r²SCAN predicts that Cs2BaCd2O4 (C2/m) has a formation energy of -1.60 eV atom⁻¹. HSE gives the (10-10) surface of ZrRh3Zn2 intermetallic (P-3m1, no. 164) (film thickness 3.8 Å) (remark: doubtful: it includes the strain energy of another functional's geometry) a surface energy of 2.07 J m⁻². HSE gives CsK2Sb (Fm-3m) a unit-cell parameter a of 8.685 Å, a density ρ of 3.375 g/cm^3, an average nearest-neighbor distance of 3.761 Å and a shortest interatomic distance of 3.761 Å. Experiment gives it a = 8.61 Å (DO3 type, cubic). HISS predicts that AsCrTe(001) (P2_13, no. 198) (film thickness 12.5 Å) has a largest local magnetic moment (spin contribution) of 3.364 μ_B. HSE predicts that Cu_Ni in magnesium nickel oxide (MgNiO2) (Pmmm, no. 47) (1-in-8 replacement) has a substitution energy E_sub of 2.05 eV. r2SCAN+rVV10+SOC predicts that Hg2MgSSe2 (P1, no. 1) has an E_mix (ref. MgHg2S3 and MgHg2Se3, both Cm) of -0.448 meV/atom. r2SCAN+rVV10 gives the (010) surface of Co2Pt6Ni (Fmmm) (5.6 Å film) a total magnetic moment per atom of 0.89 Bohr magnetons per atom. HSE predicts that neutral H_i in As2Ga6PSb3 (P3m1, no. 156) (36-atom supercell) has a computed highest occupied to lowest unoccupied eigenvalue gap of 0.000 eV. BEEF-vdW predicts that Co_Pt in Fe4Pt intermetallic (I4/m, no. 87) (1-in-5 replacement) has an electronic density of states near the Fermi level (within about 0.4 eV) of 0.691 states/eV per atom, a spin polarization around the Fermi energy of -47.35 %, a net spin magnetic moment per cell of 57.09 μ_B and a largest local magnetic moment (spin contribution) of 2.700 μ_B. r2SCAN-L predicts that the (100) surface of Y2Pd2In intermetallic (P4/mbm, no. 127) (film thickness 15.3 Å) has an electronic density of states near the Fermi level (within about 0.2 eV) of 0.611 states/eV per atom. HSE gives a (110) slab of zirconium aluminum nitride (Zr3AlN) (roughly 10 Å in thickness, outermost Al sites occupied by In) a computed E_g of 0.00 eV. r²SCAN predicts that Ta2Cr3Mn intermetallic (Cmmm, no. 65) has an average distance d_avg from Ta to the 8 nearest atoms of 2.619 Å. GGA-PBEsol predicts that palladium tin sulfide (PdSnS) (Pca2_1, no. 29) has a Voigt–Reuss–Hill shear modulus of 49.45 GPa, a Young's modulus E in the Hill approximation of 129.4 GPa, a ν_VRH of 0.308, a longitudinal wave velocity of the polycrystalline aggregate of 4.880 km s⁻¹, a transverse wave speed c_T in a polycrystalline solid of 2.570 km s⁻¹ and a Debye characteristic temperature from elastic data of 320.5 K. GGA-PBEsol predicts that the (100) surface of Sc2Pd2Ag intermetallic (P4/mbm, no. 127) (film thickness 14.7 Å) has a work function Φ of 3.51 eV. r2SCAN+SOC predicts that Te_As (next to 1 Al and 3 Ga) in Al4As3Ga2N3 (P3m1, no. 156) (1-in-9 replacement) (remark: doubtful: it includes the strain energy of another functional's geometry) has a substitution energy E_sub of 1.63 eV. optB86b-vdW gives Au12Cu3Zn intermetallic (P4/mmm, no. 123) (remark: doubtful: it includes the strain energy of another functional's geometry) a formation energy of -0.05 eV atom⁻¹. r²SCAN gives the (110) surface of ScAg8 intermetallic (I4/mmm, no. 139) (film thickness 6.1 Å) an average nearest-neighbor distance of 2.893 Å, a film thickness measured between the outermost atomic centers of 4.104 Å and a shortest interatomic distance of 2.882 Å. LDA gives Mn_Pd (11-fold site) in palladium silicide (Pd2Si) (P31m, no. 157) (1-in-18 replacement) (remark: doubtful: it includes the strain energy of another functional's geometry) a substitution energy E_sub of 1.66 eV. GGA-PBEsol gives the (11-20) surface of CoNiCu2 (R3m) (6.2 Å film) a work function Φ of 4.56 eV. r²SCAN gives YNiIn intermetallic (P-62m, no. 189) an electronic density of states near the Fermi level (within about 0.4 eV) of 0.673 states/eV per atom. GGA-PBEsol gives CuGa2PSeS (C2221) a hole conductivity effective mass (directional harmonic mean) of 0.194 m0, a Voigt–Reuss–Hill shear modulus of 38.72 GPa, a Young's modulus E in the Hill approximation of 100.1 GPa, a highest zone-center phonon frequency of the computed cell of 365.4 cm⁻¹, an E_mix (ref. CuGa2PSe2 and CuGa2PS2, both I-4m2) of -0.659 meV/atom and a ν_VRH of 0.293. MS1 predicts that the (110) surface of BaSrAl2 intermetallic (Cmcm, no. 63) (film thickness 13.1 Å) has a work function Φ of 2.68 eV. HSE12 gives a (100) slab of rubidium sodium manganese fluoride (Rb2NaMnF6) (≈12-Å-thick layer) a computed E_g of 4.42 eV. r2SCAN+D3(BJ)-ATM predicts that neutral Te_Hg (next to 2 S and 2 Te) in Hg2STe3Zn2 (Cm, no. 8) (32-site supercell, all Δμ = 0 relative to the elemental phases) (remark: doubtful: it includes the strain energy of another functional's geometry) has an energy of formation of 1.60 eV.